Calculations on Sn₂Sb₂Te₃Se₂ [Cm, monoclinic] with LAK yield a calculated band gap Eg of 0.00 eV.
With HSE06, we obtain for LaSc2Ga3 [P4/mmm] (+1.6% biaxial strain in the (001) plane, other dimensions held) a calculated band gap Eg of 0.00 eV.